Simulation summary

lone calcium (Ca) atom on free-standing monolayer hexagonal BN with a single B vacancy whose 3 surrounding atoms are O-substituted
functional: rev-vdW-DF2 on r²SCAN+rVV10 geometries
remark: not checked against measurements
penetration barrier through the sheet from the landing site: 2.70 eV

bixbyite Y2O3, Cu_Y, at the 8a Wyckoff position, CN = 6 (O), d_avg = 2.28 Å, growth conditions most favourable for incorporation, Δμ(Cu) = -0.48 eV, Δμ(Y) = -8.04 eV, zero = pure element
functional: r²SCAN with HSE06 band edges
remark: not checked against measurements
defect formation energy ΔHD,q (q = +2, EF = EV): 0.70 eV
defect formation energy ΔHD,q (q = +1, EF = EV): 1.25 eV
defect formation energy ΔHD,q (q = 0, EF = EV): 2.16 eV
defect formation energy ΔHD,q (q = -1, EF = EV): 4.33 eV
defect formation energy ΔHD,q (q = -2, EF = EV): 7.67 eV
defect formation energy ΔHD,q (q = -3, EF = EV): 13.77 eV